DFT results

With r2SCAN + spin-orbit coupling, we obtain for CuAlHfS4 [Imma] (remark: The undoped crystal's own electrons and holes change the coefficient by 10 μV/K or more up to 10¹⁹ per cm³ at 600 K and up to 10²⁰ at 900 K, and the second set's often at heavier doping and lower temperature too. Those values, of which some even have their sign reversed, hang on the gap, and on giving electrons and holes the same relaxation time. r2SCAN usually makes a gap too narrow. HSE06 gives these bands a gap of 1.08 eV) an intrinsic conductivity normalised by the relaxation time τ at room temperature of 0.0010 ×10¹⁸ per Ω m s, an intrinsic conductivity normalised by the relaxation time τ at 600 K of 0.12 ×10¹⁸ per Ω m s and an intrinsic conductivity normalised by the relaxation time τ at 900 K of 0.78 ×10¹⁸ per Ω m s.